First-principles data

Within PBEsol at r²SCAN's lattice, a nearest-neighbor H_i–Vac_Cd pair in sphalerite-type CdTe (defect charge +1, Cs point symmetry) is found to have a defect bond length d_H-Te from a single-k-point calculation in the 64-site supercell of 1.689 Å.